DFT results

Compound & Case & Theory & Remark & Shortest Cu-Cu bond length at the adsorbate/surface interface [angstrom] & Minimum adsorbate–surface Cu–Al distance [angstrom] & Minimum adsorbate–surface N–Al distance [angstrom] & Longest C–C bond in the adsorbed species [angstrom] & Adsorbate Cu–N bond length [angstrom] & r$_{max}$(C–N), adsorbate-internal bonds [angstrom] \\
\hline
Cu(iPr-amd) adsorbed on Al-terminated θ-CuAl2(001) precovered with 2.7 CH3CH(CH2)CH3 per nm² & 1.83 nm² cell, iPr-amd: N,N'-diisopropylacetamidinate & rev-vdW-DF2 & the surface itself rearranges; the layer rearranges into a lower form than its reference; the search may have missed a lower arrangement of the layer & 2.36 & 2.54 & 1.96 & 1.53 & 1.92 & 1.48 \\